Compound; Symmetry; Case; Theory; Calculated band gap [eV]
As₂CsS₃; Imm2, No. 44; start: r²SCAN; GW (G0W0 from r²SCAN); 3.3
CsTe₂Y; R3̄m, No. 166; -; DFT-HSE06; 2.0